{"formula": "Cu6Ni5Rh", "sg": "P2/m", "xc": "rMS-RPBEl", "density of states within about 0.4 eV of the Fermi level [states/eV per atom]": 1.200, "spin polarisation near the Fermi level [%]": -37.37, "largest spin moment on one atom [μB]": 0.552}
{"formula": "Al4Cu2Ti3", "sg": "C2/m", "case": "(001)-oriented surface, 20.3 Å thick", "xc": "PBEsol", "work function [eV]": 4.24}
{"formula": "CoRuSc2", "sg": "P4/mmm", "case": "(110)-oriented surface, 6.6 Å thick", "xc": "HISS", "density of states within about 0.2 eV of the Fermi level [states/eV per atom]": 0.641}
{"formula": "ordered ZnSn0.5Si0.5P2", "sg": "I-4", "case": "arsenic-for-phosphorus substitution (As_P), 1-in-16 replacement", "xc": "r2SCAN", "lattice constant a [Å]": 5.528, "lattice constant c [Å]": 10.92, "mean distance from the doped site to its 4 nearest neighbours [Å]": 2.453, "change in volume per atom [%]": 0.747}